Computed values

When Fe on Al's site in alpha-Al2O3 (R-3c) (charge +2, spin 3/2, about C3 symmetry, nucleus: Al with 6 O at 1.82 to 2.03 Å, 2.68 Å from the atom with the most spin) is calculated with DD-PBE0 on HSE06 geometries, the e²qQ/h of ²⁷Al is 6.33 MHz and the site spin magnetisation (Voronoi-cell integration) is 0.003 electrons.